{"compound": "NaTlO₂", "space_group": "No. 166", "system": "electron transport", "method": "HSE06 + spin-orbit coupling", "Seebeck coefficient at 900 K (doping 1e+18 per cm³) [μV/K]": -472, "Seebeck coefficient at 900 K (doping 1e+19 per cm³) [μV/K]": -278, "Seebeck coefficient at 900 K (doping 1e+20 per cm³) [μV/K]": -111}
{"compound": "Li₂TaNbO₆", "space_group": "No. 146", "method": "r2SCAN meta-GGA", "band gap's slope at 300 K [meV/K]": -1.03, "band gap's zero point shift [meV]": -684, "band gap's shift at 300 K [meV]": -858, "band gap's change from 0 to 300 K [meV]": -174, "mean electronic permittivity": 4.80}
{"compound": "Pd₃V₂S₈", "space_group": "No. 164", "method": "HSE06 + spin-orbit coupling", "undoped Seebeck coefficient (a, 900 K) [μV/K]": -363, "undoped Seebeck coefficient (c, 900 K) [μV/K]": -1}
{"compound": "C₂H₂BrN₃Zn", "space_group": "No. 14", "system": "holes in the valence band", "method": "r2SCAN + spin-orbit coupling", "remark": "The holes are so heavy that they may hop rather than move in bands, which the calculation assumes", "Seebeck coefficient at 900 K (doping 1e+18 per cm³) [μV/K]": 824, "Seebeck coefficient at 900 K (doping 1e+19 per cm³) [μV/K]": 626, "Seebeck coefficient at 900 K (doping 1e+20 per cm³) [μV/K]": 427, "Seebeck coefficient at 900 K (doping 1e+21 per cm³) [μV/K]": 227}